optB88-vdW//r²SCAN+rVV10 predicts that the reaction O-H* + Hf(NMe2)4 → O-Hf(NMe2)3* + HNMe2 (Hf(NMe2)4 = tetrakis(dimethylamido)hafnium) at a full inhibitor layer of butyl(dimethylamino)dimethylsilane (bound by SiMe2(nBu)(NMe2) + H* → SiC6H15* + C2H7N; 2.5 per nm²), less one molecule per cell, on amorphous HfO2 surface bearing 6.7 OH groups per nm² (A = 1.19 nm² per cell) (remark: not checked against measurements; one patch of a glass that a learned potential made) has a transition-state level, with the zero of energy at the separated reactants of -0.77 eV, an energy barrier with respect to the adsorbed state of 0.06 eV, a ΔE_TS, inhibited minus uninhibited surface, each at its best site of 1.25 eV, a reaction energy to the adsorbed products, relative to the separated reactants of -1.60 eV and a reaction energy between isolated reactants and isolated products of -1.35 eV.
rev-vdW-DF2//r²SCAN+rVV10 gives the reaction O-H* + HfCl4 → O-HfCl3* + HCl at a full inhibitor layer of phenylphosphonic acid (bound by PhPO3H2 + OH* → PC6H6O3* + H2O; 3.4 per nm²), less one molecule per cell, on amorphous SiO2 with 4.1 OH per nm² (1.45 nm² cell) (remark: not checked against measurements; one patch of a glass that a learned potential made; the slab has a lower form) a transition-state level, with the zero of energy at the separated reactants of -0.01 eV, an energy barrier with respect to the adsorbed state of 1.64 eV, a ΔE_TS, inhibited minus uninhibited surface, each at its best site of 0.45 eV, a reaction energy to the adsorbed products, relative to the separated reactants of -0.08 eV and a reaction energy between isolated reactants and isolated products of -0.40 eV.
optB88-vdW//r²SCAN+rVV10 predicts that the reaction MoCl5 → MoCl4* + Cl* at a full inhibitor layer of pinacolborane (bound by HBpin → BC6H12O2* + ½ H2; 2.7 per nm²) on bare W(110) (1.48 nm² cell) (remark: not checked against measurements; from a constrained structure, not a true saddle; the inhibitors move aside, over an unknown barrier; the top may be a constrained point on the way into the layer) has a transition-state level, with the zero of energy at the separated reactants of -0.77 eV and a ΔE_TS, inhibited minus uninhibited surface, each at its best site of 5.23 eV.
optB88-vdW//r²SCAN+rVV10 gives the reaction Ru(tmm)(CO)3 → Ru(tmm)(CO)2* + CO* (Ru(tmm)(CO)3 = tricarbonyl(trimethylenemethane)ruthenium) at a full inhibitor layer of benzaldehyde (bound by benzaldehyde → benzaldehyde*; 2.2 per nm²), less one molecule per cell, on clean (100)-oriented TiN surface (A = 1.78 nm² per cell) (remark: not checked against measurements; a higher saddle may lie on the way; from a constrained structure, not a true saddle) a transition-state level, with the zero of energy at the separated reactants of -0.26 eV, an energy barrier with respect to the adsorbed state of 0.79 eV and a ΔE_TS, inhibited minus uninhibited surface, each at its best site of 0.31 eV.
optB88-vdW//r²SCAN+rVV10 predicts that the reaction RuO4 → RuO3* + O* at a full inhibitor layer of butanoic acid (bound by nPrCOOH → C4H7O2* + ½ H2; 6.3 per nm²) on bare Ru(0001) (1.57 nm² cell) (remark: not checked against measurements; from a constrained structure, not a true saddle; the inhibitors move aside, over an unknown barrier; the top may be a constrained point on the way into the layer) has a transition-state level, with the zero of energy at the separated reactants of 1.72 eV and a ΔE_TS, inhibited minus uninhibited surface, each at its best site of 6.28 eV.
optB88-vdW//r²SCAN+rVV10 predicts that the reaction Ru(EtCp)(dmpd) → C14H19Ru* + H* (by C-H scission; Ru(EtCp)(dmpd) = (2,4-dimethylpentadienyl)(ethylcyclopentadienyl)ruthenium) at a full inhibitor layer of butanethiol (bound by BuSH → C4H9S* + ½ H2; 6.1 per nm²), less one molecule per cell, on bare Cu(111) (1.48 nm² cell) (remark: not checked against measurements; an unconfirmed saddle) has a transition-state level, with the zero of energy at the separated reactants of 2.41 eV, an energy barrier with respect to the adsorbed state of 3.25 eV and a ΔE_TS, inhibited minus uninhibited surface, each at its best site of 2.22 eV.